First-principles data

Compound & Case & Functional & Remark & Shift of the local bands in cation layer 1 caused by the defect, measured from the Fermi energy [eV] & Shift of the local bands in cation layer 2 caused by the defect, measured from the Fermi energy [eV] & Shift of the local bands in cation layer 3 caused by the defect, measured from the Fermi energy [eV] & Shift of the local bands in cation layer 4 caused by the defect, measured from the Fermi energy [eV] & Shift of the local bands in cation layer 5 caused by the defect, measured from the Fermi energy [eV] & Shift of the local bands in cation layer 6 caused by the defect, measured from the Fermi energy [eV] \\
\hline
a shorted capacitor of polar (Pca21) Hf0.5Zr0.5O2 (111) between Ru(0001) electrodes & 6 cation planes thick, ordered alloy, hcp Ru strained to fit the film, abrupt single-domain model, polarization counted from cubic fluorite, polarized from bottom to top, with one added H atom just above cation plane 4 from the bottom (by its place in the cubic fluorite), one per 45 Å², neutral cell, planes counted from the interface that the polarization points away from & r²SCAN+rVV10 & not checked against measurements & -0.07 & -0.19 & -0.32 & -0.45 & -0.42 & -0.08 \\